Calculated properties

At the PBEsol+DMFT level, B2 RuTi shows a maximum PM-phase persistent d-shell moment of 0.065 μB, a largest instantaneous d-electron local moment of 1.556 μB and a quasiparticle mass renormalisation of 1.116.
At the PBEsol+DMFT level, kagome FeGe (+3% uniaxial strain along [0001]) shows a maximum PM-phase persistent d-shell moment of 1.280 μB, a largest instantaneous d-electron local moment of 2.062 μB and a quasiparticle mass renormalisation of 3.147.
At the PBEsol+DMFT level, MoInN2 [R-3m] shows a maximum PM-phase persistent d-shell moment of 0.185 μB, a largest instantaneous d-electron local moment of 1.683 μB and a quasiparticle mass renormalisation of 1.105.
At the PBEsol+DMFT level, NiSrP6 [C2/m] shows a maximum PM-phase persistent d-shell moment of 0.000 μB and a largest instantaneous d-electron local moment of 0.928 μB.
At the PBEsol+DMFT level, infinite-layer SrCuO2 [P4/mmm] (+0.75% uniaxial strain along [001]) shows a maximum PM-phase persistent d-shell moment of 0.169 μB, a largest instantaneous d-electron local moment of 0.751 μB and a quasiparticle mass renormalisation of 1.617.
According to PBEsol+DMFT, Lu3IrCo2 [P-3m1] has a maximum PM-phase persistent d-shell moment of 0.494 μB, a largest instantaneous d-electron local moment of 1.486 μB and a quasiparticle mass renormalisation of 1.756.
According to PBEsol+DMFT, AlFeRu2 [Fm-3m] (-0.8% biaxial strain in the (110) plane) (remark: not the ground state) has a maximum PM-phase persistent d-shell moment of 2.493 μB and a largest instantaneous d-electron local moment of 2.756 μB.
According to PBEsol+DMFT, Pt2NiSi3 [R3m] has a maximum PM-phase persistent d-shell moment of 0.061 μB, a largest instantaneous d-electron local moment of 0.987 μB and a quasiparticle mass renormalisation of 1.138.
At the PBEsol+DMFT level, CuCo4Sr2Sb3 [P-4m2] shows a maximum PM-phase persistent d-shell moment of 0.800 μB, a largest instantaneous d-electron local moment of 1.515 μB and a quasiparticle mass renormalisation of 2.070.
At the PBEsol+DMFT level, Fe5Ge [P-3m1] (+1% biaxial strain in the (11-20) plane) shows a maximum PM-phase persistent d-shell moment of 2.278 μB and a largest instantaneous d-electron local moment of 2.576 μB.
At the PBEsol+DMFT level, ZrTi5WN7 [R3m] shows a maximum PM-phase persistent d-shell moment of 0.095 μB, a largest instantaneous d-electron local moment of 1.425 μB and a quasiparticle mass renormalisation of 1.126.
According to PBEsol+DMFT, Ni2Au2W [C2/m] has a maximum PM-phase persistent d-shell moment of 0.030 μB, a largest instantaneous d-electron local moment of 1.023 μB and a quasiparticle mass renormalisation of 1.135.
At the PBEsol+DMFT level, NiRh8 [I4/mmm] (at 4 GPa) shows a maximum PM-phase persistent d-shell moment of 0.188 μB, a largest instantaneous d-electron local moment of 1.319 μB and a quasiparticle mass renormalisation of 1.293.
According to PBEsol+DMFT, Bi2NiSr3O9 [P-3m1] has a maximum PM-phase persistent d-shell moment of 0.241 μB, a largest instantaneous d-electron local moment of 1.304 μB and a quasiparticle mass renormalisation of 1.573.
According to PBEsol+DMFT, Ti5MoRh4 [P4/mmm] has a maximum PM-phase persistent d-shell moment of 0.185 μB, a largest instantaneous d-electron local moment of 1.737 μB and a quasiparticle mass renormalisation of 1.174.
According to PBEsol+DMFT, Ni4Pd4Fe [C2/m] has a maximum PM-phase persistent d-shell moment of 2.893 μB and a largest instantaneous d-electron local moment of 3.021 μB.